We ran GFN1-xTB (tight binding) on indium gallium aluminum phosphide (InGaAlP3) (space group P3m1) (started as P3m1 (form 2)) and found that its relative energy E_rel vs. the P3m1 (form 1) polymorph is -14.21 meV/atom.
We ran GGA-PBEsol on Ce3ZrO8 (space group C2/m) (at 10 GPa) and found that its volume per atom is 12 Å³ per atom.
When Ga2PAs (space group P3m1) is calculated with WC, the incompressibility is 76 GPa.
We ran rev-vdW-DF2 on WTiSe2Te2 (space group P3m1) and found that its volume per atom is 24 Å³ per atom.
We ran GGA-PBEsol on zirconium cobalt bismuth antimonide (Zr2Co2BiSb) (space group R3m) and found that its formation energy from the elements is -0.7 eV/atom.
We ran LDA on RhCo3 (space group P21/m) (-4.5% biaxial strain in the (100) plane) and found that its volume per atom is 10 Å³ per atom.
We ran rev-vdW-DF2 on Sc2Ge2Te5 (space group P-3m1) and found that its lattice parameter a is 4.169 Å, its cell length c is 17.07 Å, its mass density is 5.645 g/cm3 and its mean NN distance is 2.915 Å.
We ran GGA-PBE on In2NTe (space group R-3m) and found that its volume per atom is 21 Å³ per atom.
We ran PBEsol+D3(BJ) on Zn3PSb (space group Pmm2) (remark: doubtful: it includes the strain energy of another functional's geometry) and found that its formation energy from the elements is 0.1 eV/atom.
When the V-Co-Ni-Ga compound VCo2Ni13Ga4 (space group P4/mmm) is calculated with GGA-PBE, the largest atomic spin magnetic moment is 1.280 μB.
We ran rev-vdW-DF2 on MoSbF (space group P-6m2) and found that its density of states N(E) averaged over approximately EF ± 0.2 eV is 0.793 states/eV per atom, its spin polarisation of the electronic states near the Fermi level is 47.22 % and its largest atomic spin magnetic moment is 1.703 μB.
We ran GGA-PBEsol on rubidium potassium aluminum chloride (RbKAl2Cl8) (space group Cmmm) (remark: without LO-TO splitting) and found that its highest-frequency Γ mode without LO–TO splitting is 400 1/cm.